| crystal | symmetry | system | method | remark | result | measured |
|---|---|---|---|---|---|---|
| monoclinic RuTa2Si2 | C2/m | Al_{Si}, 1/12 substitution | DFT (PBEsol) | - | substitution energy 1.07 eV | - |
| KTlI2 | R-3m | - | DFT (PBEsol) | - | energy of formation -1.18 eV/atom | - |
| ordered chalcopyrite SnZnP2 | - | - | DFT (PBEsol) | - | theoretical widest gap near the Fermi level 0.798 eV; theoretical gap between filled and empty levels 0.798 eV | band gap 1.45 eV (chalcopyrite, 300 K, direct, undoped) |
| tetragonal ZnCu2GeTe4 | I-42m | Co_{Ge}, 1/4 substitution | vdW-DF-cx | doubtful: the moment doesn't fit the electron count, so bands are partly filled on this k-mesh | net spin moment of the cell 2.111 μB; largest spin moment on one atom 1.786 μB | - |
| tetragonal AlCu2Sc3(101) slab | P4/mmm | 12.3 Å thick film | DFT (r2SCAN) | - | density of states within about 0.2 eV of the Fermi level 0.715 states/eV per atom | - |
| rhombohedral BiMgO3 | R3 | Pb_{Bi} (site 1 of 2), dopant: Pb, 25% | hybrid DFT (HSE06) | doubtful | theoretical widest gap near the Fermi level 0.850 eV | - |
| monoclinic NbBa2Li3N4(001) slab | C2/c | 9.6 Å thick film | HISS+SOC | - | theoretical smallest direct gap 2.662 eV | - |
| MoRh3Al2 | P4/mmm | Ni substituting for Rh (13-fold site), 1 in 12 | DFT (r2SCAN) | - | substitution energy 0.85 eV | - |
| orthorhombic In3Te(110) slab | Pnma | 8.8 Å thick film | DFT (r2SCAN) | - | work function 3.84 eV | - |
| trigonal Al3CuY2 | P3m1 | Zn_{Cu}, 1/4 substitution | PET-OMat-S (machine-learned potential) | - | substitution energy -0.32 eV | - |
| monoclinic Nb2BaO6(110) slab | C2/m | 10.8 Å thick film | HISS | doubtful: it includes the strain energy of another functional's geometry | surface energy 0.62 J/m2 | - |
| tetragonal Pt2Mg | I4_1/amd | Al_{Mg}, 1/8 substitution | DFT-LDA | doubtful: it includes the strain energy of another functional's geometry | substitution energy -0.64 eV | - |
| monoclinic Zn2Cu2Au2Pd(001) slab | C2/m | 12.5 Å thick film | DFT (r2SCAN) | doubtful | density of states within about 0.2 eV of the Fermi level 0.292 states/eV per atom | - |
| D024 Pd3Ti | P6_3/mmc | W_{Pd} (site 2 of 2), 1/36 substitution | r2SCAN+D3(BJ) | doubtful: the average over energy may be far from the value at the Fermi level itself, and can even change the other way | density of states within about 0.4 eV of the Fermi level 0.404 states/eV per atom | - |
| SrAu2Cu | R-3m | (10-10) surface, 7.7 Å film | PBEsol+D3(BJ) | doubtful | density of states within about 0.2 eV of the Fermi level 0.308 states/eV per atom | - |
| Pd4NiCuSn2 | Pmmm | neutral Sn-on-Pd antisite (site 1 of 3), 32-atom cell | r2SCAN+SOC | - | density of states within about 0.4 eV of the Fermi level 0.469 states/eV per atom | - |
| Mn2Ga5 | - | (100) film, about 9 Å thick, with In for the outermost Ga | hybrid DFT (HSE06) | - | theoretical band gap 0.00 eV | - |
| cubic Al3V2(001) slab | P4_132 | 10.0 Å thick film | PET-OMat-S (machine-learned potential) | - | surface energy 1.74 J/m2 | - |
| MgPtNiAl | F-43m | (110) surface, 8.5 Å film | DFT (PBEsol) | - | density of states within about 0.2 eV of the Fermi level 0.403 states/eV per atom | - |
| monoclinic TiGeTe6 | C2/m | free-standing 2D crystal, 1-layer | PET-OMat-S+D3(BJ) (machine-learned potential) | - | cleavage energy 0.43 J/m2 | - |
| BaCaPt | P4/nmm | (101) surface, 12.2 Å film | WC | doubtful: it includes the strain energy of another functional's geometry | surface energy 0.69 J/m2 | - |
| hexagonal ZnCu3(10-10) slab | P6_3/mmc | 8.8 Å thick film | DFT (r2SCAN) | - | density of states within about 0.2 eV of the Fermi level 0.317 states/eV per atom | - |
| monoclinic Rh8RuOs | P2/m | - | hybrid DFT (HSE06) | - | volume 13.5 Å³/atom | - |
| monoclinic AlZn2Ba2(010) slab | C2/m | 9.9 Å thick film | vdW-DF2 | doubtful: it includes the strain energy of another functional's geometry | surface energy 0.46 J/m2 | - |